rigid-ion Morse (force field) predicts that Mg4Zn3O7 (I4/mmm) (-4.5% biaxial strain in the (001) plane) has a V/N of 8.8 Å3/atom.
PBEsol gives tetragonal Ru₃W₅ (#123) a V/N of 15.0 Å3/atom.